Calculated properties

[transition-state theory on HSE06-D3(BJ)//r²SCAN+rVV10 with a ωB97M-V cluster correction] (101) face of α-cristobalite (SiO2) bearing 4.9 single silanols (≡Si–OH) per square nanometre, reaction O-Al(iBu)2* + H2O → O-Al(iBu)(OH)* + isobutane (co-reactant's ligand exchange; following O-H* + Al(iBu)3 → O-Al(iBu)2* + isobutane; the grafted Al is bonded to one O and one OH of the surface), 1.63 nm² cell (remark: r2SCAN+rVV10 missed its lab check on barriers): log10 k for the surface reaction of the adsorbed reactant (k in s⁻¹, 400 °C) = 6.9
[transition-state theory on HSE06-D3(BJ)//r²SCAN+rVV10 with a CCSD(T) cluster correction] β-Si3N4(0001) with a mixed termination of 6.0 OH nm⁻² and 6.0 NH nm⁻², etch step (*N)2(*NH)Si(OH) + H2O(g) + H2O(g) → (*N)(*NH)Si(OH)2 + *NH + H2O(g) (H2O breaking the Si-N back bond (to *N), with a second H2O as the proton's relay), 1.50 nm² cell (remark: r2SCAN+rVV10 missed its lab check on barriers; the surface is metastable, as it has a lower form): log₁₀ of the surface reaction rate constant k (s⁻¹) from the adsorbed state at 25 °C = -26.2, log₁₀ of the surface reaction rate constant k (s⁻¹) from the adsorbed state at 250 °C = -10.1, log₁₀ of the surface reaction rate constant k (s⁻¹) from the adsorbed state at 600 °C = -1.6
[transition-state theory on r²SCAN+rVV10] Si(001)-(2×1):H with rebonded SB steps, reaction Ge2H6(g) + H* → GeH3* + GeH4(g) (exchange with a surface group; the molecule's Ge atom gives one of its own H atoms to the leaving group, and takes the surface's) at a surface Si atom that is rebonded to a step, 4.73 nm² cell (remark: not checked against measurements): log10 k (s⁻¹) for barrier crossing from the adsorbed state, 800 °C = 6.5, log10 k (s⁻¹) for barrier crossing from the adsorbed state, 1000 °C = 7.6